[HSE06] In2GaAl2BAs6 [P1], P1 order with 55% unlike pairs (remark: doubtful: it includes the strain energy of another functional's geometry): energy relative to the Cm order with 30% unlike pairs = -0.279 meV/atom